With DFT-r2SCAN, we obtain for MnFeTi3O8 [Cm] (remark: not the ground state) a mean bond length at the Fe site for 5-fold coordination of 2.151 angstrom and a mean bond length at the Mn site for 5-fold coordination of 2.180 angstrom.